[LDA on r2SCAN+rVV10 geometries] (100)-oriented 180° domain boundary in polar orthorhombic ZrO2, space group Pca2_1, with the tetragonal pattern reversed and the polar layers in register, strained across the polar axis by 0% along a and +1.5% along b (remark: not checked against measurements): domain wall formation energy (DWE) = 252.1 mJ/m², activation energy for concerted one-step motion of the full wall with oxygen crossing the cation plane = 26.6 mJ/m²
[HSE06 on r2SCAN+rVV10 geometries] (010)-oriented 180° domain boundary in polar orthorhombic HfO2, space group Pca2_1, with the tetragonal pattern reversed and the polar layers shifted by half a cell (remark: not checked against measurements; the cell's two walls differ; a lower form on the path isn't counted): domain wall formation energy (DWE) = 362.1 mJ/m², barrier to translate the whole wall by one step with each O remaining in its original cation tetrahedron = 270.4 mJ/m²
[r²SCAN] (010)-oriented 180° domain boundary in polar orthorhombic Hf0.5Zr0.5O2, space group Pca2_1, with the tetragonal pattern kept and the polar layers in register, cations ordered in planes that alternate along b (remark: not checked against measurements): domain wall formation energy (DWE) = 337.9 mJ/m², barrier to translate the whole wall by one step with each O remaining in its original cation tetrahedron = 51.7 mJ/m², ΔP across the domain wall with O confined to its cation tetrahedron = 104.1 μC cm⁻²